{"compound": "a-HfO2 (6.7 OH/nm²)", "system": "reaction [C4H9S]* + Hf(NEtMe)4 → NEtMe* + [C4H9S]Hf(NEtMe)3 (Hf(NEtMe)4 = tetrakis(ethylmethylamido)hafnium) at a full inhibitor layer of butanethiol (bound by BuSH + OH* → C4H9S* + H2O; 3.3 per nm²), less one molecule per cell,, 1.19 nm² supercell, gas pressure 10 Pa", "method": "transition-state theory on ωB97M-V//r2SCAN+rVV10", "remark": "not checked against measurements; an unconfirmed saddle; one patch of a glass that a learned potential made; with estimated vibrations", "log10 k_fwd (k_fwd in s⁻¹, adsorbed reactant) at 250 °C": -3.4}
{"compound": "clean (110) surface of tungsten", "system": "reaction Mo(NtBu)2(NMe2)2 → Mo(NtBu)2(NMe2)* + NMe2* (Mo(NtBu)2(NMe2)2 = bis(tert-butylimido)bis(dimethylamido)molybdenum) at a full inhibitor layer of ethanol (bound by EtOH → C2H5O* + ½ H2; 6.7 per nm²), 1.48 nm² supercell, gas pressure 10 Pa", "method": "transition-state theory on rev-vdW-DF2//r2SCAN+rVV10", "remark": "not checked against measurements; a higher saddle may lie on the way; an unconfirmed saddle; the inhibitors move aside, over an unknown barrier; with estimated vibrations", "log10 k_fwd (k_fwd in s⁻¹, adsorbed reactant) at 250 °C": -31.4}
{"compound": "a-Si3N4 with 4.3 NH2/nm² and 4.3 NH/nm²", "system": "reaction Ru(tmm)(CO)3 → Ru(tmm)(CO)2* + CO (Ru(tmm)(CO)3 = tricarbonyl(trimethylenemethane)ruthenium) at a full inhibitor layer of benzoic acid (bound by PhCOOH + NH2* → C7H5O2* + NH3; 4.3 per nm²), 1.16 nm² supercell, gas pressure 10 Pa", "method": "transition-state theory on ωB97M-V//r2SCAN+rVV10", "remark": "not checked against measurements; from a constrained structure, not a true saddle; its edge-sharing tetrahedra may be unusually reactive; one patch of a glass that a learned potential made; the slab has a lower form; with estimated vibrations", "log10 k_fwd (k_fwd in s⁻¹, adsorbed reactant) at 250 °C": -35.7}
{"compound": "bare Ru(0001)", "system": "reaction Hf(NMe2)4 → Hf(NMe2)3* + NMe2* (Hf(NMe2)4 = tetrakis(dimethylamido)hafnium) at a full inhibitor layer of benzotriazole (bound by benzotriazole → C6H5N3*; 1.9 per nm²), 1.57 nm² cell, gas at 10 Pa", "method": "transition-state theory on rev-vdW-DF2//r2SCAN+rVV10", "remark": "not checked against measurements; an unconfirmed saddle; with estimated vibrations", "log10 k_fwd (k_fwd in s⁻¹, adsorbed reactant) at 250 °C": 7.5}
{"compound": "amorphous SiO2 with a methylated surface, used as a model of SiOCH, having 2.8 Si-CH3 and 1.4 OH per square nanometer", "system": "reaction O-[C4H12NSi]* + HfCl4 → O-HfCl3* + [C4H12NSi]Cl at a full inhibitor layer of bis(dimethylamino)dimethylsilane (bound by SiMe2(NMe2)2 + H* → SiC4H12N* + C2H7N; 0.7 per nm²), 1.45 nm² supercell, gas pressure 10 Pa", "method": "transition-state theory on optB88-vdW//r2SCAN+rVV10", "remark": "not checked against measurements; one patch of a glass that a learned potential made; the slab may have a lower form; with estimated vibrations", "log10 k_fwd (k_fwd in s⁻¹, adsorbed reactant) at 250 °C": -4.6}
{"compound": "amorphous Al2O3 with 7.2 OH per nm², carrying the product of Mo(cht)(CO)3 → Mo(cht)(CO)2* + CO", "system": "reaction Mo(cht)(CO)2* + H2 → MoH(CO)2(cht·H)*, 1.11 nm² supercell, gas pressure 10 Pa", "method": "transition-state theory on ωB97M-V//r2SCAN+rVV10", "remark": "not checked against measurements; a higher saddle may lie on the way; one patch of a glass that a learned potential made; the slab has a lower form; with estimated vibrations", "log10 k_fwd (k_fwd in s⁻¹, adsorbed reactant) at 250 °C": -2.0}
{"compound": "Cu2O(100) with 5.6 bridging OH per nm² (a model of copper's native oxide)", "system": "reaction O-H* + Mo(NtBu)2(NMe2)2 → O-Mo(NtBu)(NHtBu)(NMe2)2* (Mo(NtBu)2(NMe2)2 = bis(tert-butylimido)bis(dimethylamido)molybdenum), 1.43 nm² cell, gas at 10 Pa", "method": "transition-state theory on rev-vdW-DF2//r2SCAN+rVV10", "remark": "this method missed its lab check on sticking probabilities; a higher saddle may lie on the way; an unconfirmed saddle; from a constrained structure, not a true saddle; with estimated vibrations", "log10 k_fwd (k_fwd in s⁻¹, adsorbed reactant) at 250 °C": 5.3}
{"compound": "bare Mo(110)", "system": "reaction Ru(EtCp)2 → Ru(EtCp)* + EtCp* (Ru(EtCp)2 = bis(ethylcyclopentadienyl)ruthenium) at a full inhibitor layer of 3-hexyne (bound by hexyne → C6H9* + ½ H2; 3.3 per nm²), less one molecule per cell,, 1.54 nm² cell, gas at 10 Pa", "method": "transition-state theory on optB88-vdW//r2SCAN+rVV10", "remark": "not checked against measurements; from a constrained structure, not a true saddle; the inhibitors move aside, over an unknown barrier; with estimated vibrations", "log10 k_fwd (k_fwd in s⁻¹, adsorbed reactant) at 250 °C": -3.1}
{"compound": "dimerized (100) face of Si0.5Ge0.5 (2×1 reconstruction, every dimer atom singly Cl-terminated)", "system": "reaction Cl* + Si2H6 → SiH3* + SiH3Cl, 1.22 nm² supercell, gas pressure 10 Pa", "method": "transition-state theory on HSE06-D3(BJ)//r2SCAN+rVV10", "remark": "r2SCAN+rVV10 missed its lab check on sticking probabilities; a lower, reacted state exists; one random arrangement of the alloy; with estimated vibrations", "log10 k_fwd (k_fwd in s⁻¹, adsorbed reactant) at 250 °C": -6.1}
{"compound": "a-TiO2 (4.1 OH/nm²)", "system": "reaction Hf(MeCp)2Me2 → Hf(MeCp)2Me* + Me* (Hf(MeCp)2Me2 = dimethylbis(methylcyclopentadienyl)hafnium), 1.46 nm² supercell, gas pressure 10 Pa", "method": "transition-state theory on rev-vdW-DF2//r2SCAN+rVV10", "remark": "this method missed its lab check on sticking probabilities; a lower path may exist; one patch of a glass that a learned potential made; the saddle may be that of another motion; with estimated vibrations", "log10 k_fwd (k_fwd in s⁻¹, adsorbed reactant) at 250 °C": 5.5}
{"compound": "hydroxylated monoclinic ZrO2(-111), with 4.5 bridging OH per nm²", "system": "reaction Hacac → acac* + H* (by O-H scission; Hacac = acetylacetone (enol)), 1.33 nm² cell, gas at 10 Pa", "method": "transition-state theory on ωB97M-V//r2SCAN+rVV10", "remark": "r2SCAN+rVV10 missed its lab check on sticking probabilities; a lower path may exist", "log10 k_fwd (k_fwd in s⁻¹, adsorbed reactant) at 250 °C": 12.1}
{"compound": "amorphous MoO3 with 4.1 OH per nm² (a model of molybdenum's native oxide)", "system": "reaction SiMe2(NMe2)2 → SiMe2(NMe2)* + NMe2* (SiMe2(NMe2)2 = bis(dimethylamino)dimethylsilane), 1.46 nm² cell, gas at 10 Pa", "method": "transition-state theory on HSE06-D3(BJ)//r2SCAN+rVV10", "remark": "r2SCAN+rVV10 missed its lab check on sticking probabilities; a structure isn't fully relaxed; an electron probably moves on adsorption; one patch of a glass that a learned potential made; the adsorbed molecule is an ion; with estimated vibrations", "log10 k_fwd (k_fwd in s⁻¹, adsorbed reactant) at 250 °C": -0.5}
{"compound": "pristine TiN(100)", "system": "reaction Ru(EtCp)(dmpd) → Ru(EtCp)* + dmpd* (Ru(EtCp)(dmpd) = (2,4-dimethylpentadienyl)(ethylcyclopentadienyl)ruthenium) at a full inhibitor layer of butylphosphonic acid (bound by BuPO3H2 → PC4H10O3* + ½ H2; 5.6 per nm²), 1.78 nm² supercell, gas pressure 10 Pa", "method": "transition-state theory on optB88-vdW//r2SCAN+rVV10", "remark": "not checked against measurements; a structure isn't fully relaxed; a surface atom is drawn up, over an unknown barrier; from a constrained structure, not a true saddle; its electronic state is in doubt; with estimated vibrations", "log10 k_fwd (k_fwd in s⁻¹, adsorbed reactant) at 250 °C": -91.4}